With r2SCAN+rVV10, we obtain for the reaction In (adatom) + Ga (top layer) → In (top layer) + Ga (adatom) (incorporation of an adatom) on clean GaN(11-20) (1.14 nm² cell) (remark: includes a rearrangement of the surface) an average In adatom–substrate bond length of 2.87 Å and a bond length averaged over the top-layer In atom's bonds to the host lattice of 2.31 Å.
With rev-vdW-DF2, we obtain for H$_{2}$ adsorbed on Ir(111) already carrying 16.5 Si adatoms per square nanometre (supercell area of 1.03 nm²) (remark: the surface itself rearranges; the layer has a lower arrangement that the search missed; the layer is metastable) a net Bader charge of the adsorbate of -0.01 e, a ΔΦ (after minus before adsorption) of 0.16 eV and a highest-frequency harmonic mode of the adsorbate of 4265 cm-1.